Computed values

## AlIn5P4Sb2 (P3m1, No. 156)
r2SCAN results
density: 4.829 g/cm3
mean nearest-neighbour (NN) spacing: 2.571 angstrom
unit-cell parameter a: 4.270 angstrom
cell length c: 21.09 angstrom
avg. NN distance at the P site (4 neighbors): 2.564 angstrom

## CdPb4SeTe4 (I4/mmm, No. 139)
SevenNet-l3i5 (machine-learned potential) results
remark: without LO-TO splitting
highest-frequency Γ mode without LO–TO splitting: 162 1/cm

## Ru2Ni3PtAl6 intermetallic (P4/mmm, No. 123)
PET-OMat-S (machine-learned potential) results
bulk modulus K: 171 GPa

## Cd3STe2 (Imm2, No. 44), lattice fixed to that of Hg3STe2
r2SCAN0 results
theoretical minimum direct energy gap: 2.328 eV